r2SCAN+U run on NiMnAl2O6(10-17) slab in R3, no. 146 finished: surface energy = 1.72 J/m²
r2SCAN run on Th4Ir3(211) slab in I-43d, no. 220 finished: surface energy = 1.21 J/m²
PBEsol run on Rh3In5SiTe(100) slab in Fmm2, no. 42 finished: surface energy = 1.03 J/m²
r2SCAN run on Ni3GaSb(10-10) slab in P-6m2, no. 187, non-spin-polarized finished: surface energy = 1.68 J/m²
r2SCAN run on SrCoAl4(010) slab in Cmcm, no. 63, non-spin-polarized finished: surface energy = 0.96 J/m²
r2SCAN run on Zr6ZnSb2(21-31) slab in P-62m, no. 189 finished: surface energy = 1.76 J/m²
r2SCAN run on Ag3AsO4(211) slab in P-43n, no. 218 finished: surface energy = 0.54 J/m²
r2SCAN run on BaW4Al2B4 in I-42m, (001) surface finished: surface energy = 0.18 J/m²